crystal & system & functional & H...O separation to the closest acceptor toward which the O-H bond is directed [Å] & R(O···O) to the nearest acceptor faced by the O–H group [Å] & ∠O–H···O (nearest acceptor faced by O–H) [°] \\
\hline
ferroelectric orthorhombic hafnium oxide & H$_{i}$-Ti$_{Hf}$ associate, charge 0, C1 symmetry, atom: the defect's H, with 1 O, 1 Ti and 1 Hf as neighbours & DFT-r2SCAN & 2.07 & 2.75 & 125 \\